According to r2SCAN+rVV10 on rev-vdW-DF2 geometries, an ordered monolayer of the carboxylic acid C7H5F9O2 (R-COOH → RCOO* + ½ H2, R = 1H,1H,2H,2H-perfluorohexyl) on unmodified nickel (111) (2.4 molecules per nm², 1 per cell) (remark: not checked against measurements) has an average reaction energy per adsorbate (uncoated surface and gas as reference, negative = favourable) of -1.65 eV and a substrate work function before coating of 5.04 eV.
According to r2SCAN+rVV10 on rev-vdW-DF2 geometries, an ordered monolayer of the phosphonic acid C8H19O3P (R-PO(OH)2 → RPO3* + H2, R = octyl) on uncoated NiAl(110) substrate (3.46 molecules per nm², 2 per cell) (remark: not checked against measurements; the molecules pull a cation off the surface, and may etch it) has an average reaction energy per adsorbate (uncoated surface and gas as reference, negative = favourable) of -3.46 eV.
According to rev-vdW-DF2, an ordered monolayer of the phosphonic acid C6H6F9O3P (R-PO(OH)2 → RPO3H* + H*, R = 1H,1H,2H,2H-perfluorohexyl, H* on a surface anion) on bare monoclinic ZrO2(-111) (2.25 molecules per nm², 1 per cell) (remark: not checked against measurements; protons moved, so the layer isn't quite the equation's product) has an average reaction energy per adsorbate (uncoated surface and gas as reference, negative = favourable) of -3.82 eV and a SAM formation energy per area vs the unfunctionalized surface and gas-phase precursor (favorable when negative) of -8.6 eV/nm².
At the rev-vdW-DF2 level, an ordered monolayer of the carboxylic acid C3H6O2 (R-COOH → RCOO* + H*, R = ethyl, H* on a surface anion) on bare rutile SnO2(110) (3.11 molecules per nm², 2 per cell) (remark: not checked against measurements; sensitive to the slab's thickness) shows an average reaction energy per adsorbate (uncoated surface and gas as reference, negative = favourable) of -2.43 eV and a SAM formation energy per area vs the unfunctionalized surface and gas-phase precursor (favorable when negative) of -7.5 eV/nm².
According to rev-vdW-DF2, an ordered monolayer of the carboxylic acid C7H6O2 (R-COOH → RCOO* + ½ H2, R = phenyl) on uncoated RuAl(110) substrate (3.19 molecules per nm², 2 per cell) (remark: not checked against measurements; r2SCAN+rVV10's magnetism here may be an artefact; a carboxylate has bent over, and binds through its carbon too; a ring has leant over, and binds through its carbons) has an average reaction energy per adsorbate (uncoated surface and gas as reference, negative = favourable) of -1.82 eV and a SAM formation energy per area vs the unfunctionalized surface and gas-phase precursor (favorable when negative) of -5.8 eV/nm².
At the BEEF-vdW on rev-vdW-DF2 geometries level, an ordered monolayer of the phosphonic acid C6H7O3P (R-PO(OH)2 → RPO3* + H2, R = phenyl) on bare Rh(111) (3.22 molecules per nm², 1 per cell) (remark: not checked against measurements) shows an average reaction energy per adsorbate (uncoated surface and gas as reference, negative = favourable) of -0.61 eV and a substrate work function before coating of 5.37 eV.
According to r2SCAN+rVV10 on rev-vdW-DF2 geometries, an ordered monolayer of the alcohol C4H10O (R-OH → RO* + H*, R = butyl, H* on a surface anion) on pristine α-Al2O3(1-102) (4.11 molecules per nm², 1 per cell) (remark: not checked against measurements) has an average reaction energy per adsorbate (uncoated surface and gas as reference, negative = favourable) of -2.18 eV.
According to BEEF-vdW on rev-vdW-DF2 geometries, an ordered monolayer of the carboxylic acid C13H23F3O2 (R-COOH → RCOO* + ½ H2, R = 12,12,12-trifluorododecyl) on unmodified silver (111) (3.97 molecules per nm², 2 per cell) (remark: not checked against measurements) has an average reaction energy per adsorbate (uncoated surface and gas as reference, negative = favourable) of -0.91 eV and a substrate work function before coating of 4.67 eV.
According to r2SCAN+rVV10 on rev-vdW-DF2 geometries, an ordered monolayer of the amine C18H39N (R-NH2 → RNH2*, R = octadecyl) on bare Ru(0001) (4.54 molecules per nm², 2 per cell) (remark: not checked against measurements) has an average reaction energy per adsorbate (uncoated surface and gas as reference, negative = favourable) of -2.61 eV and a substrate work function before coating of 5.16 eV.
According to BEEF-vdW on rev-vdW-DF2 geometries, an ordered monolayer of the phosphonic acid C8H19O3P (R-PO(OH)2 → RPO3* + H2, R = octyl) on bare Ta(110) (4.35 molecules per nm², 1 per cell) (remark: not checked against measurements) has an average reaction energy per adsorbate (uncoated surface and gas as reference, negative = favourable) of -4.09 eV and a substrate work function before coating of 5.01 eV.
According to BEEF-vdW on rev-vdW-DF2 geometries, an ordered monolayer of the phosphonic acid C6H7O3P (R-PO(OH)2 → RPO3H* + H*, R = phenyl, H* on a surface anion) on uncoated AlN(10-10) substrate (2.59 molecules per nm², 2 per cell) (remark: not checked against measurements; protons moved, so the layer isn't quite the equation's product) has an average reaction energy per adsorbate (uncoated surface and gas as reference, negative = favourable) of -6.34 eV.
At the BEEF-vdW on rev-vdW-DF2 geometries level, an ordered monolayer of the alcohol C10H5F17O (R-OH → RO* + H*, R = 1H,1H,2H,2H-perfluorodecyl, H* on a surface anion) on bare rutile GeO2(110) (2.24 molecules per nm², 2 per cell) (remark: not checked against measurements; sensitive to the slab's thickness) shows an average reaction energy per adsorbate (uncoated surface and gas as reference, negative = favourable) of -1.82 eV.
At the rev-vdW-DF2 level, an ordered monolayer of the sulfonic acid C10H5F17O3S (R-SO3H → RSO3* + ½ H2, R = 1H,1H,2H,2H-perfluorodecyl) on bare Co(0001) (3.81 molecules per nm², 2 per cell) (remark: not checked against measurements) shows an average reaction energy per adsorbate (uncoated surface and gas as reference, negative = favourable) of -2.00 eV, a SAM formation energy per area vs the unfunctionalized surface and gas-phase precursor (favorable when negative) of -7.6 eV/nm² and a substrate work function before coating of 5.23 eV.
According to r2SCAN+rVV10 on rev-vdW-DF2 geometries, an ordered monolayer of the carboxylic acid C7H6O2 (R-COOH → RCOO* + H*, R = phenyl, H* on a surface anion) on bare tetragonal SrTiO3(001), TiO2-ended (3.3 molecules per nm², 1 per cell) (remark: not checked against measurements) has an average reaction energy per adsorbate (uncoated surface and gas as reference, negative = favourable) of -2.74 eV.
According to r2SCAN+rVV10 on rev-vdW-DF2 geometries, an ordered monolayer of the alcohol C8H18O (R-OH → RO* + H*, R = octyl, H* on a surface anion) on bare rutile TiO2(110) (3.49 molecules per nm², 2 per cell) (remark: not checked against measurements; sensitive to the slab's thickness; protons moved, so the layer isn't quite the equation's product) has an average reaction energy per adsorbate (uncoated surface and gas as reference, negative = favourable) of -1.93 eV.
According to r2SCAN+rVV10 on rev-vdW-DF2 geometries, an ordered monolayer of the thiol C4H10S (R-SH → RS* + ½ H2, R = butyl) on uncoated TiC(100) substrate (5.36 molecules per nm², 1 per cell) (remark: not checked against measurements) has an average reaction energy per adsorbate (uncoated surface and gas as reference, negative = favourable) of -0.93 eV and a substrate work function before coating of 4.54 eV.
According to optB88-vdW on rev-vdW-DF2 geometries, an ordered monolayer of the amine C8H19N (R-NH2 → RNH2*, R = octyl) on unmodified platinum (111) (3.75 molecules per nm², 1 per cell) (remark: not checked against measurements) has an average reaction energy per adsorbate (uncoated surface and gas as reference, negative = favourable) of -1.96 eV.
According to r2SCAN+rVV10 on rev-vdW-DF2 geometries, an ordered monolayer of the alkyne C20H38 (R-C≡CH → RCC* + ½ H2, R = octadecyl) on unmodified aluminum (111) (3.63 molecules per nm², 1 per cell) (remark: not checked against measurements; a thicker slab binds a little more weakly) has an average reaction energy per adsorbate (uncoated surface and gas as reference, negative = favourable) of -1.97 eV.
At the rev-vdW-DF2 level, an ordered monolayer of the sulfonic acid C6H6O3S (R-SO3H → RSO3* + ½ H2, R = phenyl) on unmodified iridium (111) (4.49 molecules per nm², 2 per cell) (remark: not checked against measurements; a thicker slab probably binds a little more strongly) shows an average reaction energy per adsorbate (uncoated surface and gas as reference, negative = favourable) of -1.17 eV and a SAM formation energy per area vs the unfunctionalized surface and gas-phase precursor (favorable when negative) of -5.2 eV/nm².
At the BEEF-vdW on rev-vdW-DF2 geometries level, an ordered monolayer of the thiol C11H25NS (R-SH → RS* + H*, R = 11-aminoundecyl, H* on a surface anion) on unmodified HfO2(001) in the monoclinic phase (3.79 molecules per nm², 1 per cell) (remark: not checked against measurements; the surface may rebuild to a lower form) shows an average reaction energy per adsorbate (uncoated surface and gas as reference, negative = favourable) of -1.68 eV.
According to BEEF-vdW on rev-vdW-DF2 geometries, an ordered monolayer of the phosphonic acid C2H7O3P (R-PO(OH)2 → RPO3H* + ½ H2, R = ethyl) on unmodified gold (111) (4.58 molecules per nm², 1 per cell) (remark: not checked against measurements; without the herringbone reconstruction) has an average reaction energy per adsorbate (uncoated surface and gas as reference, negative = favourable) of -0.05 eV and a substrate work function before coating of 5.34 eV.
At the optB88-vdW on rev-vdW-DF2 geometries level, an ordered monolayer of the carboxylic acid C13H23F3O2 (R-COOH → RCOO* + ½ H2, R = 12,12,12-trifluorododecyl) on uncoated TiN(100) substrate (4.48 molecules per nm², 2 per cell) (remark: not checked against measurements) shows an average reaction energy per adsorbate (uncoated surface and gas as reference, negative = favourable) of -3.88 eV.
According to BEEF-vdW on rev-vdW-DF2 geometries, an ordered monolayer of the phosphonic acid C11H25O4P (R-PO(OH)2 → RPO3H* + H*, R = 11-hydroxyundecyl, H* on a surface anion) on uncovered (10-10) surface of hexagonal wurtzite-type ZnO (3.98 molecules per nm², 2 per cell) (remark: not checked against measurements; a proton has passed between the heads, so the equation gives their average form) has an average reaction energy per adsorbate (uncoated surface and gas as reference, negative = favourable) of -3.24 eV.
According to BEEF-vdW on rev-vdW-DF2 geometries, an ordered monolayer of the amine C4H11N (R-NH2 → RNH2*, R = butyl) on uncoated MgO(100) substrate (3.79 molecules per nm², 1 per cell) (remark: not checked against measurements) has an average reaction energy per adsorbate (uncoated surface and gas as reference, negative = favourable) of -0.53 eV.